DFT results

monoclinic HfPt2S3Se3 (space group Cm), sheet, 3-layer by r²SCAN+rVV10 (remark: doubtful) → electron affinity (EA) 5.3 eV
Zr2PS2 (space group R-3m) by BEEF-vdW → mean atomic volume 22 A^3/atom
monoclinic Ba2Sr6Ca (space group C2/m) by r²SCAN → mean atomic volume 57 A^3/atom
Zr2WTi2C5 (space group R-3m), Si substituting for C (next to 6 Ti), 1 in 20 by HSE → near-Fermi-level density of states (DOS, window half-width ≈ 0.4 eV) 0.182 states/eV per atom
Hf3PtS8, neutral Hf monovacancy (site 1 of 2) in a sheet, 36-atom supercell, referenced to the pure elements by HSE → formation energy E_f 8.0 eV
LaRhGe, (11-20) film, about 8 Å thick (on the ordered crystal's own axes), with Pb for the outermost Ge by LDA → near-Fermi-level density of states (DOS, window half-width ≈ 0.2 eV) 0.712 states/eV per atom
orthorhombic TaCo2B4 (space group Immm), (001)-oriented surface, film 12.4 angstroms in thickness by GGA-PBEsol → near-Fermi-level density of states (DOS, window half-width ≈ 0.2 eV) 0.472 states/eV per atom
tetragonal Mn4CuAl5 (space group P4/mmm), neutral Cu monovacancy, supercell of 40 atoms by r²SCAN+rVV10 → near-Fermi-level density of states (DOS, window half-width ≈ 0.4 eV) 0.458 states/eV per atom, spin polarization near the Fermi level -27.46 %, net spin magnetization integrated over the cell 43.49 Bohr magnetons, maximum spin magnetic moment on a single atom 2.988 Bohr magnetons
B1 indium arsenide, Ge dopant on an As site, site fraction 1/16 by GGA-PBEsol → substitution energy 0.5 eV
L10 CoNi, (110)-oriented surface, film 8.6 angstroms in thickness by r²SCAN+SOC → E_vac − EF 4.7 eV
La3RhAu, (110) film, thickness t ≈ 12 Å (ordered-cell indices), Lu substitution at the outermost La sites by GGA-PBEsol → near-Fermi-level density of states (DOS, window half-width ≈ 0.2 eV) 1.039 states/eV per atom
RhIr2Te6 (space group C2/m) by r²SCAN+SOC → near-Fermi-level density of states (DOS, window half-width ≈ 0.4 eV) 0.272 states/eV per atom
cubic Fe (iron) (space group Fm-3m) by rMS-RPBEl (remark: doubtful) → maximum spin magnetic moment on a single atom 2.734 Bohr magnetons; vs lab value: Fe (γ (fcc), Fm-3m): ordered moment = 0.7 μB (for Fe, approximate, metastable γ-Fe at low temperature)
cubic Co4N (tetracobalt nitride) (space group Pm-3m), Cd dopant on a Co site (14-fold site), 12.5% Cd substitution by HSE (remark: doubtful: the cell isn't fully relaxed) → near-Fermi-level density of states (DOS, window half-width ≈ 0.4 eV) 0.166 states/eV per atom, spin polarization near the Fermi level -43.07 %, net spin magnetization integrated over the cell 11.41 Bohr magnetons, maximum spin magnetic moment on a single atom 2.042 Bohr magnetons
TaWV2S8 (space group Pmm2) by PBEsol+DMFT → largest paramagnetic-state d-shell local moment at long times 0.868 Bohr magnetons, maximum short-time (τ = 0) d-shell moment 1.942 Bohr magnetons
monoclinic MgAl2GeO6 (space group C2/c), (100)-oriented surface, film 7.9 angstroms in thickness by GGA-PBEsol → theoretical bandgap 3.1 eV
rhombohedral Cd4Zn3Se2Te5 (space group R3m) by PBE0 → theoretical largest Eg near the Fermi energy 1.804 eV, theoretical ε(lowest unoccupied) − ε(highest occupied) 1.804 eV
tetragonal Pt5Zn4Ga (space group P4/mmm), (101)-oriented surface, film 8.4 angstroms in thickness by r²SCAN+SOC (remark: doubtful: the cells may differ in a second way, such as a distortion that only some of them made, so their differences needn't come from the stated change) → near-Fermi-level density of states (DOS, window half-width ≈ 0.2 eV) 0.288 states/eV per atom
monoclinic Y5In3 (space group C2/c), Hf dopant on an Y site (6-fold site), site fraction 1/20 by r²SCAN+D3(BJ)-ATM (remark: doubtful: the average over energy may be far from the value at the Fermi level itself, and can even change the other way) → near-Fermi-level density of states (DOS, window half-width ≈ 0.4 eV) 0.800 states/eV per atom
PtPd9Au2 (space group P4/mmm), neutral Au vacancy, 24-atom cell, from the pure elements by LDA (remark: doubtful: it includes the strain energy of another functional's geometry) → formation energy E_f 2.2 eV
orthorhombic BaCd2 (space group Imma), (110)-oriented surface, film 6.6 angstroms in thickness by HSE (remark: doubtful: it includes the strain energy of another functional's geometry) → surface energy γ 0.6 J/m^2
rhombohedral LaY3O6 (space group R3), Sr dopant on a La site, site fraction 1/4 by r²SCAN → net spin magnetization integrated over the cell 1 Bohr magnetons, maximum spin magnetic moment on a single atom 0.084 Bohr magnetons
tetragonal Ni2CuAl3 (space group P4/mmm), Pd dopant on a Cu site, site fraction 1/4 by BLYP → near-Fermi-level density of states (DOS, window half-width ≈ 0.4 eV) 0.304 states/eV per atom
monoclinic PbZr3O7 (space group P21/m) by r²SCAN → unit cell dimension a 7.059 Å, cell length b 4.005 Å, lattice constant c 11.65 Å
cubic HfGa7 (space group Fm-3m) by GGA-PBEsol → near-Fermi-level density of states (DOS, window half-width ≈ 0.4 eV) 0.462 states/eV per atom
tetragonal Y2IrRh (space group P4/mmm), neutral Ir monovacancy, 32-atom supercell, referenced to the pure elements by GGA-PBEsol → formation energy E_f 1.2 eV
trigonal HfZrBiSb (space group P-3m1), (11-20)-oriented surface, film 10.3 angstroms in thickness by r²SCAN → E_vac − EF 4.0 eV
tetragonal ordered Mg1.5Zn1.5BN3 (space group I4mm) by GGA-PBEsol → theoretical bandgap 0.0 eV
BaTiBi3 (space group P63/mmc) by PET-OMAD-S (machine-learned potential) → elastic stiffness coefficient c44 21.64 GPa, VRH Poisson's ratio 0.346, aggregate compressional wave velocity VP 2.710 km s⁻¹, polycrystalline shear wave velocity 1.316 km s⁻¹, elastic Debye temperature θD 141.5 K
Ba5Ge2Bi (space group I4/mcm), neutral Ge interstitial, 32-atom cell by r²SCAN → near-Fermi-level density of states (DOS, window half-width ≈ 0.4 eV) 0.414 states/eV per atom
LaPd2GaGe (space group P4/nmm) by r²SCAN → ΔEf -0.9 eV per atom
monoclinic ordered In0.4Al0.6P0.6As0.4 (space group Cm), Sn dopant on a P site (next to 4 Al), 6.67% Sn substitution by HSE → theoretical largest Eg near the Fermi energy 1.359 eV, theoretical ε(lowest unoccupied) − ε(highest occupied) 0.000 eV